Au1 Ru1 Ta2 (I4/mmm) by r2SCAN meta-GGA => real part of the dielectric function at 633 nm 0.71, ε″(633 nm) 34
Pd3Pt2Zn3 (Immm) by r2SCAN meta-GGA => volume 14.4 Å^3/atom
Ba1 Ca1 La2 Ru1 (P4/mmm) by r2SCAN meta-GGA => EFG tensor eigenvalue V$_{zz}$ for Ru -12.4 ×10²¹ V/m², asymmetry parameter of the electric field gradient at Ru 0.00, Ru NQCC (absolute value) 138 MHz, highest nuclear quadrupole resonance frequency of ruthenium 41.5 MHz
La1 Sc1 Si1 (P4/nmm) by r2SCAN meta-GGA => μ_La 0.34 μB, μ_Sc 0.45 μB, μ_Si -0.04 μB
F7 Hf1 Y1 (P2$_1$) by r2SCAN meta-GGA => average atomic basin volume of yttrium from Bader analysis 11.8 Å^3, average atomic basin volume of hafnium from Bader analysis 9.8 Å^3, average atomic basin volume of fluorine from Bader analysis 15.6 Å^3
Ga1 Mg2 N4 V1 (Pmn2$_1$) by r2SCAN meta-GGA => elastic stiffness constant C$_{11}$ 279 GPa, elastic stiffness constant C$_{12}$ 109 GPa, elastic stiffness constant C$_{13}$ 101 GPa, elastic stiffness constant C$_{22}$ 263 GPa, elastic stiffness constant C$_{23}$ 110 GPa, elastic stiffness constant C$_{33}$ 226 GPa
C$_8$H$_{24}$Cl$_2$CuN$_4$O$_8$ (P$\bar{1}$) by r2SCAN+rVV10 => μ_Cu 0.60 μB
Pd15ZnBi4 (P4/mmm) by r2SCAN meta-GGA => average interband ε₂ between 800 and 2500 nm 39
Co1 N1 O1 Pa1 (P4/mmm) by r2SCAN meta-GGA => net magnetization 0.00 μ_B/atom
Au4 Sr2 Zn5 (Fmmm) by r2SCAN meta-GGA => ω$_p$ 4.89 eV, RMS Fermi velocity 6.61 ×10⁵ m/s, product of electrical resistivity ρ and carrier mean free path λ 15.1 ×10⁻¹⁶ Ω m², minimum plasma frequency 4.14 eV, highest plasma frequency ω$_p$ in any direction 5.81 eV, resistivity–mean free path product along the best axis 11.1 ×10⁻¹⁶ Ω m²
Co1 Cr1 Te6 (R$\bar{3}$) by r2SCAN meta-GGA => g(E$_F$) 0.37 per eV per atom
Cs1 Pa3 Rb2 S8 (Cm) by r2SCAN+rVV10 => J$_s$ 0.006 T, spin polarization at the Fermi level -28 %
TaNbPt (Fmm2) by r2SCAN meta-GGA => Im ε$_{inter}$ at ħω = 3 eV 18, Im ε$_{inter}$ at ħω = 5 eV 14
Sc8Cu2Al (C2/m) by r2SCAN meta-GGA => g(E$_F$) 0.76 per eV per atom
Ce1 I1 Ir1 (P$\bar{3}$m1) by r2SCAN+rVV10 => ω$_p$ 0.74 eV, RMS Fermi velocity 1.46 ×10⁵ m/s, product of electrical resistivity ρ and carrier mean free path λ 152 ×10⁻¹⁶ Ω m², minimum plasma frequency 0.26 eV, highest plasma frequency ω$_p$ in any direction 0.88 eV, resistivity–mean free path product along the best axis 106 ×10⁻¹⁶ Ω m²
K1 Mn5 O18 Se6 (C2/c) by r2SCAN+U => E$_{form}$ -1.46 eV atom⁻¹